Calculated properties

At the DFT (PBEsol) level, Li at a substitutional site in aluminum (Al) (space group Fm-3m, cubic) (remark: this method missed its lab check) shows an isotropic elastic dipole (positive for lattice expansion) of -0.5 eV. At the DD-r2SCAN level, a Pb-on-Mg substitution in rock-salt magnesia (charge-state-specific ground-state geometry) (remark: not checked against measurements) shows a principal value of the isotropic elastic dipole tensor, P, for q = +2 and EF = E_VBM (positive = expansive) of 13.8 eV. According to DFT (r2SCAN), vanadium at a substitutional site in diamond cubic silicon (charge-state-specific ground-state geometry) has a principal value of the isotropic elastic dipole tensor, P, for q = -1 and EF = E_VBM (positive = expansive) of 3.4 eV. At the DFT (PBEsol) level, a Mg-on-Al substitution in B2 ruthenium aluminide (space group Pm-3m, cubic) (remark: not checked against measurements) shows an isotropic elastic dipole (positive for lattice expansion) of 3.9 eV. According to RPBE, a Si-on-Ni substitution in B2 nickel monoaluminide (space group Pm-3m, cubic) (remark: not checked against measurements) has an isotropic elastic dipole (positive for lattice expansion) of 4.6 eV. At the DD-r2SCAN level, an interstitial Cr atom in α-germanium (charge-state-specific ground-state geometry) shows a principal value of the isotropic elastic dipole tensor, P, for q = +1 and EF = E_VBM (positive = expansive) of 6.2 eV. According to DD-r2SCAN, a Cd-on-Si substitution in zinc-blende Si0.5Ge0.5 (ordered alloy, lowest-energy configuration for each charge state) (remark: not checked against measurements) has a principal value of the isotropic elastic dipole tensor, P, for q = -2 and EF = E_VBM (positive = expansive) of 6.3 eV. At the DFT (PBEsol) level, Cu at a substitutional site in face-centered cubic gold (remark: this method missed its lab check) shows an isotropic elastic dipole (positive for lattice expansion) of -5.2 eV.